Calculated properties

Formula  Symmetry  Case  Theory  Remark  Result
orthorhombic intermetallic V2Ag3Au5  Amm2, No. 38  -  DFT (r2SCAN)  doubtful: the cell and its end members may not have kept one structure  alloy formation enthalpy from the I4/mmm parent compounds VAu4 and VAg4 -71.27 meV/atom
tetragonal gallium(III) telluride  I41md, No. 109  -  DFT (r2SCAN)  without LO-TO splitting  highest optical phonon frequency at Γ 254 cm⁻¹
monoclinic ordered Ga0.4Al0.6As  Cm, No. 8  at 2 GPa  hybrid DFT (HSE06)  -  calculated smallest valence-to-conduction band gap at the same k-point 2.449 eV
cubic Mg3GeO  Pm-3m, No. 221  -  MACE-MPA-0 (machine-learned potential)  -  softest optical mode frequency at q = 0 (negative if unstable) 128.6 cm⁻¹
tetragonal NaAg3Cl3Br  P4/mmm, No. 123  -  AM05  -  volume 21.8 A^3/atom
orthorhombic intermetallic NbV3Ni8  Immm, No. 71  biaxially strained by +0.5% in the (001) plane  DFT (r2SCAN)  -  longest Nb–neighbour distance in the first coordination sphere 2.610 Å; ε_zz (z normal to the (001) plane) -0.321 %
tetragonal intermetallic Ba2ZnGa  P4/mmm, No. 123  -  PET-OMat-S (machine-learned potential)  -  formation energy per atom -0.24 eV atom⁻¹
ScGa2AlN4  P-4m2  -  PBE0  -  calculated smallest valence-to-conduction band gap at the same k-point 4.542 eV
thortveitite (scandium disilicate)  C2/m, No. 12  under uniaxial strain of +1% in the [001] direction  DFT-PBEsol  -  strain energy 0.596 meV/atom; longitudinal stress in uniaxial tension (+) or compression (−) 1.683 GPa
In3AlP3Sb  Cm  on the lattice of Ga3AlP3Sb  hybrid DFT (HSE06)  without LO-TO splitting  highest optical phonon frequency at Γ 511 cm⁻¹
orthorhombic intermetallic TaVSn  Imma, No. 74  -  PBEsol+DMFT  -  max. long-lived d moment (PM state) 0.288 μ_B; largest instantaneous d-shell moment m_inst 1.897 μ_B; quasiparticle mass enhancement 1.185
HfZrO4  Pmn21  +1.5% uniaxial strain along [100]  DFT (r2SCAN)  -  a 3.383 Å; b lattice parameter 5.538 Å; c-axis lattice parameter 6.461 Å; calculated density 9.154 g/cm³; mean nearest-neighbour (NN) spacing 2.134 Å; shortest Hf–neighbor distance in the first coordination shell 2.120 Å
cubic intermetallic YHfIrZn  F-43m, No. 216  -  PBEsol+SOC  -  calculated E_gap 0.00 eV
tetragonal intermetallic NbNi6Cd  P4/mmm, No. 123  -  DFT-PBEsol  -  softest optical mode frequency at q = 0 (negative if unstable) 117.6 cm⁻¹
ScRhCuSi  F-43m  -  hybrid DFT (HSE06)  -  calculated E_gap 0.00 eV
orthorhombic Sc4As3S  Cmmm, No. 65  -  hybrid DFT (HSE06)  -  volume 19.7 A^3/atom
Pb2CdS2Se  Cm  +1% biaxial strain in the (001) plane  DFT (r2SCAN)  -  a 17.90 Å; b lattice parameter 4.300 Å; c-axis lattice parameter 4.370 Å; calculated density 6.822 g/cm³; mean nearest-neighbour (NN) spacing 2.679 Å; shortest Pb–neighbor distance in the first coordination shell 2.760 Å
tetragonal CaSnS2 (calcium tin sulfide)  P4/mmm, No. 123  -  RPA@r2SCAN  -  formation energy per atom -1.49 eV atom⁻¹
orthorhombic InGa3Al2As6 (indium gallium aluminum arsenide)  Pmm2, No. 25  -  DFT-PBEsol  without LO-TO splitting  highest optical phonon frequency at Γ 365 cm⁻¹
tetragonal intermetallic AlNb2Ru3  P4/mmm, No. 123  -  BEEF-vdW  -  volume 15.3 A^3/atom
monoclinic SnGeSi  Cm, No. 8  -  DFT (r2SCAN)  -  calculated density 4.765 g/cm³; mean nearest-neighbour (NN) spacing 2.475 Å; avg. distance from Ge to its 4 NNs 2.570 Å; avg. distance from Sn to its 4 NNs 2.621 Å
PdO2  P63mc  -  rev-vdW-DF2  -  bulk modulus 74 GPa
tetragonal Na2HgF5 (sodium mercury fluoride)  P4/mmm, No. 123  -  DFT-PBEsol  without LO-TO splitting  highest optical phonon frequency at Γ 522 cm⁻¹
monoclinic In2Ga4AsP3Sb2  C2, No. 5  -  DFT (r2SCAN)  -  softest optical mode frequency at q = 0 (negative if unstable) 48.83 cm⁻¹